DFT results

Formula  System  Theory  Remark  Result
initially adsorbate-free W(110) slab with Cl added at an areal density of 1.2 nm⁻²  recoil ejection of Cl from the surface, Cl knocked outward at 0° to the surface normal, no atom higher, 3 Cl-W bonds to the substrate, 0.85 nm² supercell at 0 K  r2SCAN molecular dynamics  not checked against measurements  outward kinetic energy left to the Cl once it has escaped (estimated after a recoil of 4.43 eV) 0.12 eV; outward kinetic energy left to the Cl once it has escaped (estimated after a recoil of 6.26 eV) 1.97 eV
OH/H-terminated Si(100)-(2×1) (one of each per dimer, all OH on the same side of the row) after replacement of 2.5 OH per nm² by Cl  recoil ejection of Cl from the surface, Cl bonded to 1 surface Si atom and 0.16 Å lower than the highest atom, initial velocity along the outward normal, 1.18 nm² supercell, T = 0 K  r2SCAN molecular dynamics  not checked against measurements  outward kinetic energy left to the Cl once it has escaped (estimated after a recoil of 5.048 eV) 0.14 eV; outward kinetic energy left to the Cl once it has escaped (estimated after a recoil of 6.057 eV) 1.38 eV